Computed values

rhombohedral AlCr(BO3)2 [R-3, #148], temperature: 300, mass of: Al, mass: 58.9; Boltzmann equation in r2SCAN+U, with Al's mass set to 58.9 (remark: without scattering by spins); mean lattice thermal conductivity at 300 K by the Boltzmann equation in r2SCAN+U, with one element's mass changed 32.60 W/(m K); lattice thermal conductivity in its best direction at 300 K by the Boltzmann equation in r2SCAN+U, with one element's mass changed 34.13 W/(m K); lattice thermal conductivity in its worst direction at 300 K by the Boltzmann equation in r2SCAN+U, with one element's mass changed 29.53 W/(m K); ratio of the best direction's lattice thermal conductivity to the worst's at 300 K by the Boltzmann equation in r2SCAN+U, with one element's mass changed 1.16; mean lattice thermal conductivity with one isotope of each element at 300 K by the Boltzmann equation in r2SCAN+U, with one element's mass changed 33.02 W/(m K); lattice thermal conductivity along a at 300 K by the Boltzmann equation in r2SCAN+U, with one element's mass changed 34.13 W/(m K)
monoclinic Hf2Nb2C3 [C2/m, #12]; the Boltzmann equation for a metal (r2SCAN, scaled by Ziman's formula, with PBEsol's spin-orbit correction); phonon-limited resistivity at 77 K by Ziman's formula in r2SCAN, with any correction for spin-orbit coupling 2.21 μΩ cm
hexagonal MgTiB4 [P6/mmm, #191]; r2SCAN; logarithmic mean energy of the phonons that couple in r2SCAN 60.3 meV; London penetration depth without defects in r2SCAN 53 nm; coherence length without defects in r2SCAN 2892 nm; spread of the superconducting gap over the Fermi surface in r2SCAN 362 %; product of λ and the phonons' mean square energy in r2SCAN 1520 meV²
monoclinic Zn4Be13S16 [C2, #5]; HSE06; computed least direct gap 2.67 eV
PbAs2O6 [P63/mcm]; r2SCAN; bulk modulus 129 GPa
orthorhombic Sc6Ag5(121) [Immm, #71]; r2SCAN; work function 3.55 eV
monoclinic B4O5N3H7(011) [P21, #4]; r2SCAN+rVV10; surface energy 0.17 J/m2
monoclinic BaPbV2O7 [Pc, #7]; DD-r2SCANH with spin-orbit coupling; computed band gap 5.25 eV